Computed values

At the ωB97M-V/SMD//B3LYP-D4 with no outer waters level, Rh(NH<sub>3</sub>)<sub>5</sub>(H<sub>2</sub>O)³⁺ (aq) (octahedrally coordinated, singlet spin state) shows a net atomic charge of rhodium from intrinsic atomic orbitals of 1.21 e, an avg. IAO charge per bound NH3 of 0.32 e, an aqua ligand charge (IAO) of 0.19 e and a max q<sub>IAO</sub>(H) of 0.445 e.